clean silicon (111) surface with a 2×2 array of adatoms, reaction Si2H6(g) → Si2H5* + H* (dissociative adsorption; Si2H5 goes to the Si rest atom and H to the Si adatom) at an adatom and the nearest rest atom (bare Si and bare Si), periodic surface cell, 1.54 nm²; transition-state theory on HSE06-D3(BJ)//r2SCAN+rVV10 (remark: r2SCAN+rVV10 missed its lab check on barriers; a lower path may exist); log10 r (r in s⁻¹ per free site), from the gas phase at 1 Torr and 400 °C 1.3; log10 r (r in s⁻¹ per free site), from the gas phase at 1 Torr and 600 °C 1.5; log10 r (r in s⁻¹ per free site), from the gas phase at 1 Torr and 800 °C 1.7; log10 r (r in s⁻¹ per free site), from the gas phase at 1 Torr and 1000 °C 1.9; common logarithm of the rate constant in s⁻¹ for the adsorbed reactant to cross the barrier at 400 °C 7.6; common logarithm of the rate constant in s⁻¹ for the adsorbed reactant to cross the barrier at 600 °C 8.6
hydrogen-passivated (2×1) reconstruction of the silicon (001) surface, outside the reaction site, reaction SnH4(g) → SnH3* + H* (dissociative adsorption) at the two atoms of one dimer (bare Ge and bare Ge), periodic surface cell, 2.36 nm²; transition-state theory on HSE06-D3(BJ)//r2SCAN+rVV10 (remark: r2SCAN+rVV10 missed its lab check on barriers); log10 r (r in s⁻¹ per free site), from the gas phase at 1 Torr and 800 °C 4.4; log10 r (r in s⁻¹ per free site), from the gas phase at 1 Torr and 1000 °C 4.1; common logarithm of the rate constant in s⁻¹ for the adsorbed reactant to cross the barrier at 400 °C 11.1; common logarithm of the rate constant in s⁻¹ for the adsorbed reactant to cross the barrier at 600 °C 11.4; common logarithm of the rate constant in s⁻¹ for the adsorbed reactant to cross the barrier at 800 °C 11.5; common logarithm of the rate constant in s⁻¹ for the adsorbed reactant to cross the barrier at 1000 °C 11.6
amorphous SiO₂ with an areal OH density of 4.1 groups/nm², reaction O-SiH2I* + H2O → O-SiH2(OH)* + HI (co-reactant's ligand exchange; following O-H* + SiH2I2 → O-SiH2I* + HI; the grafted Si is bonded to one O of the surface), periodic surface cell, 1.45 nm²; transition-state theory on rev-vdW-DF2//r2SCAN+rVV10 (remark: r2SCAN+rVV10 missed its lab check on barriers; one patch of a glass that a learned potential made); log10 r (r in s⁻¹ per free site), from the gas phase at 1 Torr and 100 °C -2.2; log10 r (r in s⁻¹ per free site), from the gas phase at 1 Torr and 200 °C -1.6; log10 r (r in s⁻¹ per free site), from the gas phase at 1 Torr and 300 °C -1.2; log10 r (r in s⁻¹ per free site), from the gas phase at 1 Torr and 400 °C -0.9; common logarithm of the rate constant in s⁻¹ for the adsorbed reactant to cross the barrier at 100 °C 2.3; common logarithm of the rate constant in s⁻¹ for the adsorbed reactant to cross the barrier at 200 °C 4.2
Ge(110) surface with H termination, reaction Si3H8(g) + H* → Si2H5* + SiH4(g) (exchange with a surface group; the molecule's Si atom gives one of its own H atoms to the leaving group, and takes the surface's) at a surface Ge atom, periodic surface cell, 1.36 nm²; transition-state theory on ωB97M-V//r2SCAN+rVV10 (remark: not checked against measurements); log10 r (r in s⁻¹ per free site), from the gas phase at 1 Torr and 300 °C -10.5; log10 r (r in s⁻¹ per free site), from the gas phase at 1 Torr and 400 °C -8.7; log10 r (r in s⁻¹ per free site), from the gas phase at 1 Torr and 500 °C -7.4; common logarithm of the rate constant in s⁻¹ for the adsorbed reactant to cross the barrier at 300 °C -2.6; common logarithm of the rate constant in s⁻¹ for the adsorbed reactant to cross the barrier at 400 °C -0.4; common logarithm of the rate constant in s⁻¹ for the adsorbed reactant to cross the barrier at 500 °C 1.2
β-Si₃N₄(0001) (NH₂: 6.0 nm⁻², NH: 6.0 nm⁻²), etch step (*N)2(*NH)SiF + HF(g) → (*N)2SiF2···*NH2 (HF adding across the Si-N back bond (to *NH); biaxially strained by +4%), supercell cross-section 1.62 nm²; transition-state theory on HSE06-D3(BJ)//r2SCAN+rVV10 with a CCSD(T) cluster correction (remark: r2SCAN+rVV10 missed its lab check on barriers; a higher saddle may lie on the way); log₁₀ of the barrier-crossing rate (s⁻¹ per free site) from the gas phase at 250 °C and 1 Torr -5.4; log₁₀ of the barrier-crossing rate (s⁻¹ per free site) from the gas phase at 600 °C and 1 Torr -2.3; log10 of the rate constant in s⁻¹ for passage from the adsorbed state through the TS at 25 °C -11.7; log10 of the rate constant in s⁻¹ for passage from the adsorbed state through the TS at 250 °C -1.3; log10 of the rate constant in s⁻¹ for passage from the adsorbed state through the TS at 600 °C 4.2